Formula  Symmetry  System  Method  Result
Ca1 P1 Pt3(100) slab  I4mm  slab thickness = 6.0 Å  HSEsol+SOC  vacuum work function 4.21 eV
gamma′-Ni3Al  Pm-3m  Pb substituting for Ni, 1 in 24  DFT (LDA)  density of states within about 0.4 eV of the Fermi energy 0.949 states/eV per atom; net μ_spin per cell 0.008 μ_B; highest spin moment of any atom 0.001 μ_B
MgZrO3 (magnesium zirconate)  R-3  Ga on the Mg site, 1 in every 8 substituted  DFT-PBEsol  calculated max. energy gap near E_F 4.117 eV; calculated highest occupied to lowest unoccupied eigenvalue gap 0.000 eV
Al3 Nb1 Rh2(110) slab  P4/mmm  slab thickness = 8.3 Å  HSEsol+SOC  calculated band gap 0.00 eV